With r2SCAN+rVV10, we obtain for triclinic AgCu2PO4 (P-1) an enthalpy of formation of -1.34 eV/atom.
With r2SCAN, we obtain for AgHf2BO6 (P21/c) a mass per unit volume of 8.44 g/cm³, an energy above the lowest-energy combination of other phases of 84 meV atom⁻¹ and a cohesive energy per atom of 6.75 eV/atom.
With r2SCAN, we obtain for Ba2CrRuO6 (R-3m) a modulus of rigidity of 63 GPa and a modulus of elasticity in tension of 163 GPa.
With PBEsol+DMFT at 600 K with a fixed double counting, we obtain for trigonal Co2VO6 (P-31m) (double counting: fixed, bands: pbesol, kelvin: 600) a smaller of the magnetic-ion shares of the valence and conduction band edge states in DMFT, taken as 0 when no gap exists or a wide band sets it of 0.00 %.
With r2SCAN, we obtain for monoclinic LiMgTi3VN6 (C2) a B0 of 219 GPa.
With r2SCAN+rVV10, we obtain for ReTeS (F-43m) a magnetization M of 0.00 μB per atom.
With r2SCAN+U, we obtain for orthorhombic Cr2GeO5 (Cmcm) a cell volume per atom of 10.8 Å³/atom.
With r2SCAN+U, we obtain for monoclinic CoF4 (cobalt tetrafluoride) (P2_1/c) a B0 of 21 GPa.
With HSE06 fit to orders, we obtain for trigonal Fe2UO6 (P-31m) (transition: Néel) a Curie-Weiss temperature from HSE06 energy mapping of 13 K.
With r2SCAN+rVV10, we obtain for monoclinic YSe2F (P2_1/c) a mass per unit volume of 5.53 g/cm³, an energy above the lowest-energy combination of other phases of 47 meV atom⁻¹ and a cohesive energy per atom of 5.05 eV/atom.
Calculations on monoclinic Sc2Mn5 (C2) with r2SCAN yield a cell volume per atom of 16.8 Å³/atom.
Calculations on orthorhombic CoRhGe (Pnma) with PBEsol yield a maximum on-site magnetic moment of 0.73 μB, a saturation magnetization of 0.23 T, a Fermi-level spin polarization magnitude of 27 % and a FM stabilisation energy against the most favourable competing order of 5 meV per magnetic atom.
Calculations on Cs7(CN)Br6 (Cm) with r2SCAN yield a modulus of rigidity of 9 GPa and a modulus of elasticity in tension of 22 GPa.
Calculations on monoclinic Rb13Fe17O32 (C2) with r2SCAN+U yield a maximum on-site magnetic moment of 3.88 μB, a saturation magnetization of 0.06 T and a FM stabilisation energy against the most favourable competing order of -334 meV per magnetic atom.
With HSE06, we obtain for Na2Se2O7 (P-1) an enthalpy of formation of -1.06 eV/atom. In the lab, Na2Se2O7 (phase not stated) shows a formation enthalpy of -1327.1 kJ/mol, or -1.2504 eV/atom (single crystal, 298.15 K, from reaction with lead nitrate solution, solution calorimetry).
Calculations on Be8Ni8Cr14UO40 (P2/m) with r2SCAN yield a B0 of 193 GPa.